DFT results

Calculations on wurtzite AlN with Ca on 12.5% of the cation sites and Si on 12.5% of the cation sites (stress-free, one quasi-random Al36Ca6Si6N48 cell, single domain) with r2SCAN (remark: the same calculation in r2SCAN+rVV10 missed its lab check) yield a piezoelectric charge coefficient (d33) of 5.9 pm/V, a piezoelectric charge coefficient (d31) of -2.4 pm/V, a piezoelectric charge coefficient (d15) of -3.5 pm/V and a d33,f of a substrate-clamped film along the c axis of 4.30 pm/V.
Calculations on wurtzite Al0.67Sc0.33N co-doped with Si on 2.08% of cation sites and C on 2.08% of anion sites (zero stress, single Al31Sc16SiCN47 SQS, monodomain state) with r2SCAN (remark: the same calculation in r2SCAN+rVV10 missed its lab check) yield a piezoelectric charge coefficient (d33) of 20.5 pm/V, a piezoelectric charge coefficient (d31) of -7.4 pm/V, a piezoelectric charge coefficient (d15) of -2.2 pm/V and a d33,f of a substrate-clamped film along the c axis of 11.43 pm/V.
With r2SCAN, we obtain for wurtzite GaN with Be on 12.5% of the cation sites and compensating vacancies on 4.17% of the N sites (zero stress, single Ga42Be6N46 SQS, monodomain state) (remark: the same calculation in r2SCAN+rVV10 missed its lab check) a piezoelectric charge coefficient (d33) of 2.5 pm/V, a piezoelectric charge coefficient (d31) of -1.4 pm/V, a piezoelectric charge coefficient (d15) of -2.9 pm/V and a d33,f of a substrate-clamped film along the c axis of 1.86 pm/V.
Calculations on polar orthorhombic (Pca21) HfO2 with Be on 3.12% of the cation sites and compensating vacancies on 1.56% of the O sites (stress-free, one quasi-random Hf31BeO63 cell, single domain, axis 1 the long one and 3 along the polarization as counted from fluorite) with PBEsol (remark: not checked against measurements) yield a piezoelectric charge coefficient (d33) of -3.1 pm/V, a piezoelectric charge coefficient (d31) of -2.5 pm/V, a piezoelectric charge coefficient (d32) of -2.1 pm/V, a piezoelectric charge coefficient (d15) of -2.0 pm/V, a piezoelectric charge coefficient (d24) of 7.1 pm/V and a d33,f of a substrate-clamped film along the c axis of -4.51 pm/V.
Calculations on polar orthorhombic ZrO2 (space group Pca2_1) with 12.5% of the cations replaced by Lu and 12.5% by Ta (zero stress, single Zr24Lu4Ta4O64 SQS, single domain, axis 1 ∥ long axis, axis 3 ∥ P (fluorite reference)) with r²SCAN+rVV10 (remark: not checked against measurements) yield a piezoelectric charge coefficient (d33) of -2.7 pm/V, a piezoelectric charge coefficient (d31) of -3.6 pm/V, a piezoelectric charge coefficient (d32) of -2.6 pm/V, a piezoelectric charge coefficient (d15) of -3.3 pm/V, a piezoelectric charge coefficient (d24) of 8.7 pm/V and a d33,f of a substrate-clamped film along the c axis of -4.64 pm/V.
Calculations on wurtzite Al0.67Sc0.33N with Mg on 12.5% of the cation sites and compensating vacancies on 4.17% of the N sites (stress-free, one quasi-random Al26Sc16Mg6N46 cell, single domain) with r²SCAN+rVV10 (remark: this method missed its lab check) yield a piezoelectric charge coefficient (d33) of 38.0 pm/V, a piezoelectric charge coefficient (d31) of -13.0 pm/V, a piezoelectric charge coefficient (d15) of -2.5 pm/V and a d33,f of a substrate-clamped film along the c axis of 18.17 pm/V.
With r2SCAN, we obtain for wurtzite Al0.67Sc0.33N with Si on 6.25% of the cation sites and compensating vacancies on 2.08% of the cation sites (stress-free, one quasi-random Al28Sc16Si3N48 cell, single domain) (remark: the same calculation in r2SCAN+rVV10 missed its lab check) a piezoelectric charge coefficient (d33) of 18.6 pm/V, a piezoelectric charge coefficient (d31) of -6.5 pm/V, a piezoelectric charge coefficient (d15) of -3.2 pm/V and a d33,f of a substrate-clamped film along the c axis of 10.98 pm/V.
With r2SCAN, we obtain for carbon-doped Hf0.5Zr0.5O2 in the polar Pca2_1 phase, C on 6.25% of cation sites (zero stress, single Hf15Zr15C2O64 SQS, single domain, axis 1 ∥ long axis, axis 3 ∥ P (fluorite reference)) (remark: not checked against measurements) a piezoelectric charge coefficient (d33) of -0.1 pm/V, a piezoelectric charge coefficient (d31) of -3.9 pm/V, a piezoelectric charge coefficient (d32) of -2.0 pm/V, a piezoelectric charge coefficient (d15) of -3.5 pm/V, a piezoelectric charge coefficient (d24) of 6.3 pm/V and a d33,f of a substrate-clamped film along the c axis of -1.89 pm/V.
With r²SCAN+rVV10, we obtain for Mg/Zr co-substituted wurtzite Al0.75Sc0.25N with cation-site fractions of 4.17% Mg and 4.17% Zr (zero stress, single Al32Sc12Zr2Mg2N48 SQS, monodomain state) (remark: this method missed its lab check) a piezoelectric charge coefficient (d33) of 18.9 pm/V, a piezoelectric charge coefficient (d31) of -7.0 pm/V, a piezoelectric charge coefficient (d15) of -2.9 pm/V and a d33,f of a substrate-clamped film along the c axis of 10.76 pm/V.
With PBEsol, we obtain for polar orthorhombic (Pca21) ZrO2 with Ta on 12.5% of the cation sites and compensating vacancies on 3.12% of the cation sites (stress-free, one quasi-random Zr27Ta4O64 cell, single domain, axis 1 the long one and 3 along the polarization as counted from fluorite) (remark: not checked against measurements) a piezoelectric charge coefficient (d33) of -3.6 pm/V, a piezoelectric charge coefficient (d31) of -3.1 pm/V, a piezoelectric charge coefficient (d32) of -2.8 pm/V, a piezoelectric charge coefficient (d15) of -3.1 pm/V, a piezoelectric charge coefficient (d24) of 11.9 pm/V and a d33,f of a substrate-clamped film along the c axis of -5.46 pm/V.
Calculations on polar orthorhombic (Pca21) HfO2 with In on 12.5% of the cation sites and compensating vacancies on 3.12% of the O sites (stress-free, one quasi-random Hf28In4O62 cell, single domain, axis 1 the long one and 3 along the polarization as counted from fluorite) with r2SCAN (remark: not checked against measurements) yield a piezoelectric charge coefficient (d33) of -1.6 pm/V, a piezoelectric charge coefficient (d31) of -4.0 pm/V, a piezoelectric charge coefficient (d32) of -1.1 pm/V, a piezoelectric charge coefficient (d15) of -2.6 pm/V, a piezoelectric charge coefficient (d24) of 7.0 pm/V and a d33,f of a substrate-clamped film along the c axis of -3.01 pm/V.
Calculations on Pca2_1 ZrO2:Sn with 6.25% Sn on the cation sublattice and 3.12% uncompensated O vacancies on the O sublattice (zero stress, single Zr30Sn2O62 SQS, single domain, axis 1 ∥ long axis, axis 3 ∥ P (fluorite reference)) with r²SCAN+rVV10 (remark: not checked against measurements) yield a piezoelectric charge coefficient (d33) of -1.5 pm/V, a piezoelectric charge coefficient (d31) of -3.4 pm/V, a piezoelectric charge coefficient (d32) of -4.5 pm/V, a piezoelectric charge coefficient (d15) of -4.3 pm/V, a piezoelectric charge coefficient (d24) of 8.7 pm/V and a d33,f of a substrate-clamped film along the c axis of -3.96 pm/V.
Calculations on polar orthorhombic (Pca21) HfO2 with uncompensated vacancies on 3.12% of the O sites (stress-free, Hf32O62 cell, single domain, axis 1 the long one and 3 along the polarization as counted from fluorite) with HSE06 (remark: not checked against measurements) yield a piezoelectric charge coefficient (d33) of -2.5 pm/V, a piezoelectric charge coefficient (d31) of -3.1 pm/V, a piezoelectric charge coefficient (d32) of -1.4 pm/V, a piezoelectric charge coefficient (d15) of -2.8 pm/V, a piezoelectric charge coefficient (d24) of 5.6 pm/V and a d33,f of a substrate-clamped film along the c axis of -3.80 pm/V.
With LDA, we obtain for charge-compensated Y/Si co-doped polar orthorhombic HfO2 (Pca2_1) with Y on 12.5% and Si on 6.25% of cation sites and vacancies on 3.12% of O sites (zero stress, single Hf26Y4Si2O62 SQS, single domain, axis 1 ∥ long axis, axis 3 ∥ P (fluorite reference)) (remark: not checked against measurements; functionals disagree widely) a piezoelectric charge coefficient (d33) of -2.7 pm/V and a d33,f of a substrate-clamped film along the c axis of -4.20 pm/V.
With HSE06, we obtain for Pca2₁ Hf0.5Zr0.5O2 with 9.38% Cd on cation sites, compensated by vacancies on 4.69% of O sites (zero stress, single Zr15Hf14Cd3O61 SQS, single domain, axis 1 ∥ long axis, axis 3 ∥ P (fluorite reference)) (remark: not checked against measurements; the polar phase is strongly distorted; a more distorted form of the stress-free polar phase is lower; functionals disagree widely) a piezoelectric charge coefficient (d33) of -1.6 pm/V and a d33,f of a substrate-clamped film along the c axis of -1.94 pm/V.
Calculations on Mg/Ta co-substituted wurtzite AlN with cation-site fractions of 8.33% Mg and 4.17% Ta (zero stress, single Al42Mg4Ta2N48 SQS, monodomain state) with LDA (remark: the same calculation in r2SCAN+rVV10 missed its lab check) yield a piezoelectric charge coefficient (d33) of 8.5 pm/V, a piezoelectric charge coefficient (d31) of -3.3 pm/V, a piezoelectric charge coefficient (d15) of -3.2 pm/V and a d33,f of a substrate-clamped film along the c axis of 5.99 pm/V.
With r2SCAN, we obtain for cation–anion codoped Pca2₁ Hf0.5Zr0.5O2 (La on 6.25% of cation sites, F on 3.12% of anion sites) (zero stress, single Hf15Zr15La2O62F2 SQS, single domain, axis 1 ∥ long axis, axis 3 ∥ P (fluorite reference)) (remark: not checked against measurements) a piezoelectric charge coefficient (d33) of -2.0 pm/V, a piezoelectric charge coefficient (d31) of -4.9 pm/V, a piezoelectric charge coefficient (d32) of -1.6 pm/V, a piezoelectric charge coefficient (d15) of -4.4 pm/V, a piezoelectric charge coefficient (d24) of 8.5 pm/V and a d33,f of a substrate-clamped film along the c axis of -3.85 pm/V.
Calculations on Pca2_1 HfO2 with 12.5 cat.% La clustered on adjacent cation sites and compensating V_O on 3.12% of O sites (fully relaxed (zero stress), Hf28La4O62 supercell, single ferroelectric domain, Voigt axes 1 ∥ long lattice vector and 3 ∥ P counted from fluorite) with LDA (remark: not checked against measurements; the polar phase is strongly distorted; uncertain, as one strain is very soft; functionals disagree widely) yield a piezoelectric charge coefficient (d33) of -0.5 pm/V.
Calculations on In/La co-substituted wurtzite AlN with cation-site fractions of 8.33% In and 8.33% La (zero stress, single Al40In4La4N48 SQS, monodomain state) with PBEsol (remark: the same calculation in r2SCAN+rVV10 missed its lab check) yield a piezoelectric charge coefficient (d33) of 7.4 pm/V, a piezoelectric charge coefficient (d31) of -3.2 pm/V, a piezoelectric charge coefficient (d15) of -6.1 pm/V and a d33,f of a substrate-clamped film along the c axis of 5.10 pm/V.
Calculations on polar orthorhombic (Pca21) Hf0.5Zr0.5O2 with Sn on 18.8% of the cation sites (stress-free, one quasi-random Hf13Zr13Sn6O64 cell, single domain, axis 1 the long one and 3 along the polarization as counted from fluorite) with LDA (remark: not checked against measurements; uncertain, as one strain is very soft) yield a piezoelectric charge coefficient (d33) of -4.5 pm/V, a piezoelectric charge coefficient (d31) of -6.9 pm/V, a piezoelectric charge coefficient (d32) of -1.2 pm/V, a piezoelectric charge coefficient (d15) of -5.0 pm/V and a piezoelectric charge coefficient (d24) of 5.0 pm/V.
Calculations on wurtzite AlN with Ga on 8.33% of the cation sites and La on 8.33% of the cation sites (stress-free, one quasi-random Al40Ga4La4N48 cell, single domain) with PBEsol (remark: the same calculation in r2SCAN+rVV10 missed its lab check) yield a piezoelectric charge coefficient (d33) of 7.2 pm/V, a piezoelectric charge coefficient (d31) of -3.1 pm/V, a piezoelectric charge coefficient (d15) of -6.1 pm/V and a d33,f of a substrate-clamped film along the c axis of 5.11 pm/V.
Calculations on wurtzite ZnO:La with 4.17% cation-site substitution and 2.08% of cation sites vacant for charge compensation (zero stress, single Zn45La2O48 SQS, monodomain state) with r²SCAN+rVV10 (remark: this method missed its lab check) yield a piezoelectric charge coefficient (d33) of 13.9 pm/V, a piezoelectric charge coefficient (d31) of -6.4 pm/V, a piezoelectric charge coefficient (d15) of -13.4 pm/V and a d33,f of a substrate-clamped film along the c axis of 7.49 pm/V.
Calculations on cation–anion codoped Pca2₁ ZrO2 (Sc on 3.12% of cation sites, Cl on 1.56% of anion sites) (zero stress, single Zr31ScO63Cl SQS, single domain, axis 1 ∥ long axis, axis 3 ∥ P (fluorite reference)) with HSE06 (remark: not checked against measurements) yield a piezoelectric charge coefficient (d33) of -2.1 pm/V, a piezoelectric charge coefficient (d31) of -5.3 pm/V, a piezoelectric charge coefficient (d32) of -2.6 pm/V, a piezoelectric charge coefficient (d15) of -5.1 pm/V, a piezoelectric charge coefficient (d24) of 7.1 pm/V and a d33,f of a substrate-clamped film along the c axis of -4.19 pm/V.
Calculations on Pca2₁ Hf0.5Zr0.5O2 with 12.5% Y on cation sites, compensated by vacancies on 3.12% of O sites (zero stress, single Hf14Zr14Y4O62 SQS, single domain, axis 1 ∥ long axis, axis 3 ∥ P (fluorite reference)) with HSE06 (remark: not checked against measurements; functionals disagree widely) yield a piezoelectric charge coefficient (d33) of -0.3 pm/V and a d33,f of a substrate-clamped film along the c axis of -0.87 pm/V.
With r2SCAN, we obtain for charge-compensated Y/Sc co-doped polar orthorhombic Hf0.5Zr0.5O2 (Pca2_1) with Y on 3.12% and Sc on 3.12% of cation sites and vacancies on 1.56% of O sites (zero stress, single Hf15Zr15YScO63 SQS, single domain, axis 1 ∥ long axis, axis 3 ∥ P (fluorite reference)) (remark: not checked against measurements) a piezoelectric charge coefficient (d33) of -1.5 pm/V, a piezoelectric charge coefficient (d31) of -3.1 pm/V, a piezoelectric charge coefficient (d32) of -2.1 pm/V, a piezoelectric charge coefficient (d15) of -3.0 pm/V, a piezoelectric charge coefficient (d24) of 7.9 pm/V and a d33,f of a substrate-clamped film along the c axis of -3.08 pm/V.
With r²SCAN+rVV10, we obtain for La-doped polar orthorhombic (Pca2_1) ZrO2 with La on 6.25% of cation sites, compensating vacancies on 1.56% and uncompensated vacancies on 1.56% of the O sites (zero stress, single Zr30La2O62 SQS, single domain, axis 1 ∥ long axis, axis 3 ∥ P (fluorite reference)) (remark: not checked against measurements; the gap is narrow, which makes responses unsure) a piezoelectric charge coefficient (d33) of -3.4 pm/V, a piezoelectric charge coefficient (d31) of -2.1 pm/V, a piezoelectric charge coefficient (d32) of -3.8 pm/V, a piezoelectric charge coefficient (d15) of -3.5 pm/V, a piezoelectric charge coefficient (d24) of 7.9 pm/V and a d33,f of a substrate-clamped film along the c axis of -5.37 pm/V.
Calculations on polar orthorhombic HfO2 (space group Pca2_1) with 3.12% of the cations replaced by La and 3.12% by Nb (zero stress, single Hf30LaNbO64 SQS, single domain, axis 1 ∥ long axis, axis 3 ∥ P (fluorite reference)) with r2SCAN (remark: not checked against measurements) yield a piezoelectric charge coefficient (d33) of -1.7 pm/V, a piezoelectric charge coefficient (d31) of -5.0 pm/V, a piezoelectric charge coefficient (d32) of -1.5 pm/V, a piezoelectric charge coefficient (d15) of -3.7 pm/V, a piezoelectric charge coefficient (d24) of 7.2 pm/V and a d33,f of a substrate-clamped film along the c axis of -3.56 pm/V.
With HSE06, we obtain for polar orthorhombic ZrO2 (space group Pca2_1) with 6.25% of the cations replaced by Al and 3.12% by W (zero stress, single Zr29Al2WO64 SQS, single domain, axis 1 ∥ long axis, axis 3 ∥ P (fluorite reference)) (remark: not checked against measurements; uncertain, as one strain is very soft) a piezoelectric charge coefficient (d33) of -3.3 pm/V, a piezoelectric charge coefficient (d31) of -10.7 pm/V, a piezoelectric charge coefficient (d32) of -2.1 pm/V, a piezoelectric charge coefficient (d15) of -14.5 pm/V and a piezoelectric charge coefficient (d24) of 9.9 pm/V.
With r2SCAN, we obtain for polar orthorhombic ZrO2 (space group Pca2_1) with 6.25% of the cations replaced by La and 6.25% by Ta (zero stress, single Zr28La2Ta2O64 SQS, single domain, axis 1 ∥ long axis, axis 3 ∥ P (fluorite reference)) (remark: not checked against measurements) a piezoelectric charge coefficient (d33) of -2.6 pm/V, a piezoelectric charge coefficient (d31) of -5.7 pm/V, a piezoelectric charge coefficient (d32) of -2.3 pm/V, a piezoelectric charge coefficient (d15) of -4.5 pm/V, a piezoelectric charge coefficient (d24) of 9.6 pm/V and a d33,f of a substrate-clamped film along the c axis of -4.89 pm/V.
Calculations on wurtzite Al0.67Sc0.33N co-doped with Ti on 2.08% of cation sites and C on 2.08% of anion sites (zero stress, single Al31Sc16TiCN47 SQS, monodomain state) with r²SCAN+rVV10 (remark: this method missed its lab check) yield a piezoelectric charge coefficient (d33) of 24.8 pm/V, a piezoelectric charge coefficient (d31) of -8.8 pm/V, a piezoelectric charge coefficient (d15) of -2.1 pm/V and a d33,f of a substrate-clamped film along the c axis of 12.99 pm/V.
Calculations on wurtzite BeO with Mg on 41.7% of the cation sites (stress-free, one quasi-random Be28Mg20O48 cell, single domain) with r2SCAN (remark: not checked against measurements; uncertain, as one strain is very soft) yield a piezoelectric charge coefficient (d33) of 17.3 pm/V, a piezoelectric charge coefficient (d31) of -8.1 pm/V and a piezoelectric charge coefficient (d15) of -0.5 pm/V.
With LDA, we obtain for wurtzite Zn0.67Mg0.33O:Ce with 4.17% cation-site substitution and 4.17% of cation sites vacant for charge compensation (zero stress, single Zn28Mg16Ce2O48 SQS, monodomain state) (remark: the same calculation in r2SCAN+rVV10 missed its lab check) a piezoelectric charge coefficient (d33) of 21.4 pm/V, a piezoelectric charge coefficient (d31) of -8.8 pm/V, a piezoelectric charge coefficient (d15) of -10.1 pm/V and a d33,f of a substrate-clamped film along the c axis of 8.96 pm/V.